trigonal F6 Li1 Na1 Ti1 (P312, no. 149) by QSGW => computed Eg 10.97 eV